First-principles data

| Crystal | Space group | Method | Result |
|---|---|---|---|
| magnesium hexafluoroarsenate (Mg(AsF6)2) | P-1 | r2SCAN+rVV10 | average frequency weighted by the Mg partial VDOS 323 1/cm; average frequency weighted by the As partial VDOS 350 1/cm; average frequency weighted by the F partial VDOS 364 1/cm |
| NaBa4B3N6 | Im-3m | r2SCAN | first-neighbor distance r(B–N) 1.35 Å; first-neighbor distance r(Na–N) 2.61 Å; first-neighbor distance r(Ba–N) 2.87 Å |